Computed values

TaNbCN (P-3m1) by DFT (PBEsol) -> density of electronic states g(E) within roughly 0.2 eV on either side of the Fermi level 0.506 states/eV per atom, arithmetic mean of the Voigt and Reuss shear moduli 201.5 GPa, modulus of elasticity (Hill average) 498.6 GPa, C11 538.5 GPa, C12 160.1 GPa, C13 194.8 GPa
Rb2PdCuF6 (Fm-3m) by DFT-LDA -> density of electronic states g(E) within roughly 0.2 eV on either side of the Fermi level 0.372 states/eV per atom, maximum spin magnetic moment on a single atom 0.000 μB
hexagonal Al$_3$CoGe$_2$Sc$_3$ (P-62m) by r2SCAN+rVV10 -> density of electronic states g(E) within roughly 0.2 eV on either side of the Fermi level 0.293 states/eV per atom
tetragonal In$_2$TaTi$_3$ (P4/mmm) by DFT-LDA -> density of electronic states g(E) within roughly 0.2 eV on either side of the Fermi level 0.740 states/eV per atom
tetragonal BaCuGe$_2$Sn (I4mm) by WC -> density of electronic states g(E) within roughly 0.2 eV on either side of the Fermi level 0.279 states/eV per atom
Au2MgZnAs2 (P-4m2) by GAM (remark: doubtful: it relaxed to a cell whose proportions differ from the given one's by over 8%) -> density of electronic states g(E) within roughly 0.2 eV on either side of the Fermi level 0.224 states/eV per atom
orthorhombic CuV$_3$ (Cmmm), at 20 GPa by MS-B86bl -> density of electronic states g(E) within roughly 0.2 eV on either side of the Fermi level 0.816 states/eV per atom, mean Fermi speed 3.623 10⁵ m/s
tetragonal CdScZnZr (I4/mmm), on the lattice of YZrZnCd by DFT (PBEsol) -> density of electronic states g(E) within roughly 0.2 eV on either side of the Fermi level 1.111 states/eV per atom
tetragonal Ga$_2$ScZr$_3$ (P-4m2) by vdW-DF-C09 -> density of electronic states g(E) within roughly 0.2 eV on either side of the Fermi level 0.851 states/eV per atom
tetragonal AgHf$_2$Pd$_3$ (P4mm), +0.5% uniaxial strain along [001] by HSE06 hybrid DFT -> density of electronic states g(E) within roughly 0.2 eV on either side of the Fermi level 0.275 states/eV per atom, strain energy 0.281 meV/atom, uniaxial stress (+ tensile, − compressive) 0.939 GPa
tetragonal Mg$_5$PdZn (P4/mmm) by DFT (PBEsol) -> density of electronic states g(E) within roughly 0.2 eV on either side of the Fermi level 0.375 states/eV per atom, arithmetic mean of the Voigt and Reuss shear moduli 28.34 GPa, modulus of elasticity (Hill average) 71.89 GPa, C11 97.31 GPa, C12 21.79 GPa, C13 40.99 GPa
tetragonal CoNiSc$_2$Zn$_2$Zr$_2$ (I4mm), at 8 GPa by r2SCAN meta-GGA (remark: doubtful: the average over energy may be far from the value at the Fermi level itself, and can even change the other way) -> density of electronic states g(E) within roughly 0.2 eV on either side of the Fermi level 0.750 states/eV per atom
cubic Ca$_6$Mg$_2$N (Fm-3m) by r2SCAN meta-GGA -> density of electronic states g(E) within roughly 0.2 eV on either side of the Fermi level 0.739 states/eV per atom, arithmetic mean of the Voigt and Reuss shear moduli 14.71 GPa, modulus of elasticity (Hill average) 37.64 GPa, C11 38.20 GPa, C12 23.66 GPa, C44 23.49 GPa
cubic CuRhScZr (F-43m), +1.5% biaxial strain in the (001) plane by HISS -> density of electronic states g(E) within roughly 0.2 eV on either side of the Fermi level 0.538 states/eV per atom, mean Fermi speed 5.240 10⁵ m/s, strain energy 4.947 meV/atom, average in-plane stress (σ$_{xx}$ + σ$_{yy}$)/2 (tensile > 0) 3.180 GPa
tetragonal AlLaZn$_3$ (I4mm) by GAM -> density of electronic states g(E) within roughly 0.2 eV on either side of the Fermi level 0.477 states/eV per atom
rhombohedral GeMo$_3$SnW$_3$ (R3), on the lattice of Nb3Mo3SnGe by HISS -> density of electronic states g(E) within roughly 0.2 eV on either side of the Fermi level 0.432 states/eV per atom
Ag2CuSbTe4 (I-42m) by r2SCAN+SOC -> density of electronic states g(E) within roughly 0.2 eV on either side of the Fermi level 0.321 states/eV per atom
tetragonal Cl$_5$ORb$_2$W (I4mm) by v2-sregTM -> density of electronic states g(E) within roughly 0.2 eV on either side of the Fermi level 0.449 states/eV per atom
tetragonal Ca$_2$Mg$_3$Y (P4/mmm) by r2SCAN meta-GGA -> density of electronic states g(E) within roughly 0.2 eV on either side of the Fermi level 0.953 states/eV per atom, direction-averaged Drude plasma frequency 4.195 eV, intraband plasma frequency ω$_p$ (E ∥ ab) 4.299 eV, product of resistivity and electron mean free path, averaged over directions 13.80 10⁻¹⁶ Ω m², basal-plane resistivity scaling figure of merit (ρ$_{0λ}$) 13.39 10⁻¹⁶ Ω m², ρλ product along [001] 14.70 10⁻¹⁶ Ω m²
Ag3BiSe4 (P-43m) by DFT (PBEsol) -> density of electronic states g(E) within roughly 0.2 eV on either side of the Fermi level 0.614 states/eV per atom, arithmetic mean of the Voigt and Reuss shear moduli 8.22 GPa, modulus of elasticity (Hill average) 23.48 GPa, C11 60.66 GPa, C12 51.72 GPa, C44 12.35 GPa
L12 Al$_3$Nb by r2SCAN+rVV10 -> density of electronic states g(E) within roughly 0.2 eV on either side of the Fermi level 0.499 states/eV per atom, mean Fermi speed 5.595 10⁵ m/s, direction-averaged Drude plasma frequency 5.742 eV, product of resistivity and electron mean free path, averaged over directions 9.876 10⁻¹⁶ Ω m²
TaMo2S2Se4 (P3m1) by r2SCAN+rVV10 -> density of electronic states g(E) within roughly 0.2 eV on either side of the Fermi level 0.476 states/eV per atom
Ti2RuCu (Fm-3m) by BEEF-vdW -> density of electronic states g(E) within roughly 0.2 eV on either side of the Fermi level 0.857 states/eV per atom, mean Fermi speed 2.937 10⁵ m/s, arithmetic mean of the Voigt and Reuss shear moduli 41.65 GPa, modulus of elasticity (Hill average) 115.2 GPa, C11 187.3 GPa, C12 152.4 GPa
rhombohedral Au$_2$CuSn (R3m), -1% biaxial strain in the (10-10) plane by r2SCAN meta-GGA -> density of electronic states g(E) within roughly 0.2 eV on either side of the Fermi level 0.327 states/eV per atom, mean Fermi speed 10.16 10⁵ m/s, average in-plane stress (σ$_{xx}$ + σ$_{yy}$)/2 (tensile > 0) -0.495 GPa